Simulation summary

compound  symmetry  theory  density of states within about 0.2 eV of the Fermi energy [states/eV per atom]
Co2Ni2CuAl5  P2/m, no. 10  r2SCAN  0.448